First-principles data

At the PBE+D4 level, the (11-20) surface of BAlN2 [P3m1] (8.6 Å film) shows a VBM depth below vacuum of 5.14 eV.
When the (110) surface of InP (F-43m) is measured, the ionisation energy is 5.68 eV (single crystal, (110) face, photoelectric threshold). According to GGA-PBE, the (110) surface of zinc-blende InP [F-43m] (4.2 Å film) has a VBM depth below vacuum of 5.40 eV.
In experiments on GaP (F-43m), the ionisation energy is 6 eV (approximate). At the WC level, the (11-20) surface of 2H-GaP (3.9 Å thin film) shows a VBM depth below vacuum of 5.72 eV.
At the HSE06@PBE level, the (11-20) surface of wurtzite SiC (d_slab = 6.2 Å, hydrogen termination) shows a VBM depth below vacuum of 5.93 eV.